compound & space group & theory & result \\
\hline
CuInSeS & Cc & PET-OMat-S (machine-learned potential) & shear modulus (Hill average) 22.76 GPa; Young's modulus (Hill average) 60.43 GPa; Poisson's ratio (Hill average) 0.327; longitudinal speed of sound in a polycrystal 4.162 km/s; transverse speed of sound in a polycrystal 2.108 km/s; elastic Debye temperature 245.8 K \\
Ti3Mo3Co7 & R3m & EAM (force field) & shear modulus (Hill average) 63.16 GPa; Young's modulus (Hill average) 167.4 GPa; elastic constant C11 272.4 GPa; elastic constant C12 123.8 GPa; elastic constant C13 100.3 GPa; elastic constant C33 250.6 GPa \\